Relaxed structures from a DFT study of these cases:
- the reaction Ca* + F* + HCOOH(g) → Ca(HCOO)* + HF(g) at a top Ca atom (originally bonded to 7 F) on CaF2(111)
- the reaction Ca(HCOO)* + F* → Ca vacancy + CaF(HCOO)(g) at a top Ca atom (originally bonded to 7 F) on CaF2(111)
- the reaction Ca* + 2 F* → Ca vacancy + CaF2(g) at a top Ca atom (originally bonded to 7 F) on CaF2(111)
- the reaction Ca* + 2 F* + HCOOH(g) → Ca vacancy + CaF(HCOO)(g) + HF(g) at a top Ca atom (originally bonded to 7 F) on CaF2(111)
- the etch reaction CaF2(s) + HCOOH(g) → CaF(HCOO)(g) + HF(g) of bulk CaF2 (Fm-3m)
- a top Ca atom (originally bonded to 7 F) carrying 1 HCOO (the surface has 1 F fewer) on CaF2(111)

They can include metastable forms and reference structures, such as a clean host or a free molecule. Learned potentials proposed many of the starting structures, and made any amorphous part.

A slab (1 C, 36 Ca, 71 F, 1 H and 2 O atoms), relaxed in r2SCAN+rVV10 with the first 24 atoms held:
111
Lattice="13.2681 0 0 6.634 11.4905 0 0 0 27.5" pbc="T T F"
F -0.001 0 6.001
F 6.634 0 6
F 3.317 1.915 6
F 9.951 1.915 6.001
F 6.633 3.83 6
F 13.267 3.83 6.002
F 3.317 5.744 6
F 9.951 5.745 6
F 6.634 7.66 6.001
F 13.268 7.66 6.001
F 9.951 9.575 6.001
F 16.585 9.576 6.001
Ca 2.211 -0.001 6.802
Ca 8.845 0 6.802
Ca 5.528 1.914 6.802
Ca 12.162 1.915 6.802
Ca 2.211 3.83 6.802
Ca 8.845 3.83 6.802
Ca 5.528 5.745 6.802
Ca 12.162 5.745 6.802
Ca 8.845 7.66 6.802
Ca 15.479 7.66 6.802
Ca 5.528 9.575 6.802
Ca 12.162 9.575 6.802
F 1.108 1.913 7.591
F 7.737 1.913 7.59
F 4.427 3.834 7.592
F 11.055 3.827 7.587
F 7.74 5.745 7.588
F 14.375 5.744 7.587
F 4.425 7.662 7.59
F 11.058 7.657 7.588
F 7.745 9.58 7.603
F 14.373 9.575 7.588
F 11.048 11.488 7.603
F 17.684 11.489 7.592
F 5.52 1.905 9.134
F 12.162 1.911 9.131
F 2.214 3.828 9.132
F 8.839 3.826 9.13
F 12.167 5.737 9.128
F 5.54 5.763 9.14
F 8.844 7.661 9.134
F 15.486 7.663 9.13
F 5.541 9.578 9.135
F 12.162 9.576 9.133
F 15.457 11.489 9.14
F 2.209 0.002 9.153
Ca 7.724 1.911 9.922
Ca 14.373 1.916 9.92
Ca 4.428 3.836 9.915
Ca 11.054 3.823 9.915
Ca 7.743 5.748 9.921
Ca 14.38 5.744 9.915
Ca 11.063 7.648 9.915
Ca 4.433 7.671 9.923
Ca 14.369 9.573 9.921
Ca 17.682 11.489 9.915
Ca 7.758 9.587 9.954
Ca 11.036 11.48 9.953
F 3.328 1.929 10.719
F 9.937 1.911 10.7
F 6.627 3.823 10.699
F 13.269 3.828 10.708
F 9.949 5.733 10.697
F 3.326 5.755 10.7
F 6.662 7.7 10.748
F 13.278 7.656 10.697
F 9.97 9.541 10.722
F 16.594 9.578 10.699
F 13.218 11.485 10.748
F 19.884 11.488 10.718
F 11.027 0.009 12.249
F 1.111 1.904 12.236
F 11.053 3.812 12.236
F 4.43 3.86 12.248
F 7.727 5.72 12.232
F 14.39 5.74 12.237
F 11.096 7.59 12.246
F 14.402 9.573 12.232
F 7.722 1.909 12.25
F 4.435 7.673 12.25
F 7.816 9.68 12.355
F 10.927 11.476 12.355
Ca 13.198 0.044 13.045
Ca 9.922 1.914 13.037
Ca 3.313 1.997 13.045
Ca 6.634 3.838 13.039
Ca 13.27 3.825 13.043
Ca 9.957 5.699 13.032
Ca 3.332 5.769 13.037
Ca 13.304 7.632 13.032
Ca 16.578 9.579 13.039
Ca 6.652 7.674 13.061
Ca 10.034 9.43 13.103
Ca 13.246 11.481 13.061
F 8.825 -0.001 13.844
F 5.515 1.93 13.831
F 12.122 1.935 13.831
F 8.837 3.814 13.84
F 15.481 3.874 13.83
F 12.181 5.712 13.838
F 5.538 5.762 13.844
F 8.841 7.559 13.785
F 15.496 7.66 13.841
F 12.251 9.528 13.785
F 18.789 9.593 13.831
O 1.946 0.459 14.35
O 9.594 10.195 15.289
C 8.977 11.261 15.358
H 2.105 0.183 16.355

A slab (1 C, 36 Ca, 71 F, 1 H and 2 O atoms), relaxed in r2SCAN+rVV10 with the first 24 atoms held:
111
Lattice="13.2681 0 0 6.634 11.4905 0 0 0 27.5" pbc="T T F"
F -0.001 0 6.001
F 6.634 0 6
F 3.317 1.915 6
F 9.951 1.915 6.001
F 6.633 3.83 6
F 13.267 3.83 6.002
F 3.317 5.744 6
F 9.951 5.745 6
F 6.634 7.66 6.001
F 13.268 7.66 6.001
F 9.951 9.575 6.001
F 16.585 9.576 6.001
Ca 2.211 -0.001 6.802
Ca 8.845 0 6.802
Ca 5.528 1.914 6.802
Ca 12.162 1.915 6.802
Ca 2.211 3.83 6.802
Ca 8.845 3.83 6.802
Ca 5.528 5.745 6.802
Ca 12.162 5.745 6.802
Ca 8.845 7.66 6.802
Ca 15.479 7.66 6.802
Ca 5.528 9.575 6.802
Ca 12.162 9.575 6.802
F 4.426 0.005 7.592
F 1.109 1.914 7.587
F 7.74 1.915 7.587
F 4.425 3.831 7.59
F 11.057 3.828 7.589
F 14.373 5.744 7.588
F 7.745 5.75 7.604
F 11.049 7.658 7.604
F 17.684 7.659 7.592
F 7.741 9.573 7.591
F 14.371 9.574 7.59
F 17.69 11.487 7.587
F 5.54 1.933 9.14
F 12.166 1.907 9.128
F 2.217 3.833 9.13
F 8.844 3.83 9.134
F 5.54 5.747 9.134
F 12.162 5.747 9.134
F 15.458 7.658 9.14
F 5.528 9.571 9.132
F 12.154 9.566 9.134
F 8.849 11.488 9.131
F 15.473 11.486 9.13
F 8.844 7.663 9.153
Ca 4.428 0.007 9.915
Ca 1.112 1.914 9.915
Ca 7.743 1.918 9.921
Ca 4.433 3.841 9.922
Ca 11.063 3.818 9.915
Ca 14.369 5.743 9.921
Ca 17.681 7.659 9.915
Ca 7.739 9.576 9.92
Ca 14.358 9.571 9.923
Ca 17.688 11.484 9.915
Ca 7.758 5.757 9.954
Ca 11.037 7.65 9.954
F 3.326 1.924 10.7
F 9.949 1.904 10.697
F 13.278 3.826 10.697
F 6.663 3.87 10.747
F 3.325 5.747 10.699
F 9.97 5.711 10.722
F 6.616 7.657 10.718
F 13.219 7.655 10.747
F 9.962 9.59 10.719
F 16.572 9.572 10.7
F 6.636 11.488 10.707
F 13.262 11.484 10.699
F 4.431 0.03 12.249
F 1.121 1.91 12.237
F 7.727 1.89 12.232
F 11.097 3.76 12.247
F 14.401 5.743 12.232
F 17.66 7.669 12.249
F 7.745 9.564 12.236
F 17.687 11.474 12.236
F 4.435 3.842 12.25
F 14.356 9.57 12.25
F 7.816 5.85 12.355
F 10.928 7.646 12.355
Ca 6.635 0.008 13.039
Ca 3.332 1.939 13.037
Ca 9.957 1.869 13.032
Ca 13.304 3.802 13.032
Ca 16.577 5.748 13.039
Ca 6.564 7.705 13.045
Ca 16.556 9.574 13.037
Ca 9.947 9.658 13.045
Ca 6.636 11.486 13.042
Ca 6.652 3.844 13.061
Ca 10.034 5.6 13.104
Ca 13.245 7.651 13.061
F 2.213 0.044 13.829
F 5.538 1.932 13.845
F 12.181 1.882 13.839
F 8.841 3.729 13.785
F 2.228 3.829 13.84
F 12.251 5.698 13.786
F 5.521 5.763 13.831
F 15.459 7.66 13.845
F 12.149 9.59 13.831
F 18.757 9.595 13.83
F 15.471 11.475 13.84
O 8.581 8.117 14.348
O 9.593 6.364 15.29
C 8.977 7.431 15.357
H 8.738 7.844 16.354

A slab (1 C, 36 Ca, 71 F, 1 H and 2 O atoms), relaxed in r2SCAN+rVV10 with the first 24 atoms held:
111
Lattice="13.2681 0 0 6.634 11.4905 0 0 0 27.5" pbc="T T F"
F -0.001 0 6.001
F 6.634 0 6
F 3.317 1.915 6
F 9.951 1.915 6.001
F 6.633 3.83 6
F 13.267 3.83 6.002
F 3.317 5.744 6
F 9.951 5.745 6
F 6.634 7.66 6.001
F 13.268 7.66 6.001
F 9.951 9.575 6.001
F 16.585 9.576 6.001
Ca 2.211 -0.001 6.802
Ca 8.845 0 6.802
Ca 5.528 1.914 6.802
Ca 12.162 1.915 6.802
Ca 2.211 3.83 6.802
Ca 8.845 3.83 6.802
Ca 5.528 5.745 6.802
Ca 12.162 5.745 6.802
Ca 8.845 7.66 6.802
Ca 15.479 7.66 6.802
Ca 5.528 9.575 6.802
Ca 12.162 9.575 6.802
F 4.425 0.006 7.592
F 11.056 -0.001 7.588
F 1.106 1.912 7.59
F 7.739 1.918 7.59
F 4.422 3.83 7.588
F 11.059 3.824 7.592
F 14.372 5.743 7.587
F 7.742 5.752 7.604
F 11.054 7.66 7.591
F 17.688 7.66 7.589
F 7.742 9.567 7.604
F 14.371 9.577 7.587
F 8.844 0.007 9.13
F 5.538 1.934 9.14
F 12.172 1.895 9.14
F 2.211 3.822 9.13
F 8.841 3.841 9.134
F 5.529 5.744 9.134
F 12.159 5.743 9.131
F 15.47 7.66 9.128
F 5.53 9.575 9.134
F 12.159 9.577 9.131
F 8.841 11.478 9.134
F 8.848 7.66 9.153
Ca 4.426 0.008 9.915
Ca 1.11 1.9 9.922
Ca 7.744 1.93 9.923
Ca 4.423 3.835 9.921
Ca 11.06 3.821 9.914
Ca 14.369 5.739 9.915
Ca 11.058 7.66 9.92
Ca 17.677 7.66 9.915
Ca 14.369 9.581 9.915
Ca 17.691 11.485 9.921
Ca 7.741 5.767 9.954
Ca 7.741 9.553 9.954
F 6.637 0.013 10.701
F 3.314 1.906 10.699
F 9.948 1.923 10.699
F 13.271 3.816 10.7
F 6.655 3.876 10.748
F 9.958 5.728 10.718
F 16.576 5.738 10.697
F 6.595 7.66 10.722
F 13.265 7.66 10.708
F 9.958 9.592 10.719
F 16.576 9.582 10.697
F 6.654 11.445 10.747
F 4.445 0.021 12.249
F 11.041 0.022 12.232
F 1.11 1.897 12.25
F 4.407 3.807 12.232
F 11.079 3.807 12.248
F 14.361 5.733 12.236
F 11.045 7.66 12.236
F 17.61 7.659 12.246
F 14.361 9.587 12.236
F 7.744 1.932 12.25
F 7.793 5.864 12.355
F 7.792 9.456 12.355
Ca 6.647 0.025 13.037
Ca 3.324 1.919 13.039
Ca 9.958 1.91 13.039
Ca 13.281 3.804 13.037
Ca 10.025 5.707 13.044
Ca 16.542 5.727 13.033
Ca 13.263 7.66 13.043
Ca 10.024 9.612 13.047
Ca 16.542 9.592 13.032
Ca 6.637 3.853 13.061
Ca 6.466 7.66 13.103
Ca 6.637 11.467 13.06
F 8.836 0.015 13.84
F 5.538 1.933 13.844
F 12.172 1.896 13.844
F 2.202 3.815 13.84
F 8.865 3.833 13.831
F 5.442 5.691 13.786
F 12.2 5.72 13.83
F 15.442 7.66 13.838
F 12.2 9.599 13.831
F 18.711 9.628 13.786
F 8.864 11.487 13.831
O 9.38 7.658 14.351
O 7.352 7.649 15.287
C 8.584 7.649 15.357
H 9.058 7.641 16.356

A molecule (1 C, 1 Ca, 1 F, 1 H and 2 O atoms), relaxed in r2SCAN+rVV10:
6
pbc="F F F"
Ca 1.359 -0.29 0.348
F 2.636 -0.659 1.805
O -0.678 -0.971 -0.446
C -1.019 0.242 -0.546
O -0.265 1.211 -0.243
H -2.033 0.468 -0.917
